Computed values

reduced-density amorphous InGaZnO4 (ρ = 5.53 g cm⁻³), O atom (bonded to 2 In and 2 Ga; 3.20 Å from the defect) at an O vacancy holding one H (charge +1; as H on metal; the missing O was bonded to 2 In and 1 Zn; nearest metals In at 2.1 Å, In at 2.1 Å, Zn at 2.7 Å, Zn at 3.6 Å and Zn at 3.6 Å) / r²SCAN (remark: such values missed their lab check; a learned potential made the glass) / ¹⁷O C_Q: 1.60 MHz / η (EFG): 0.53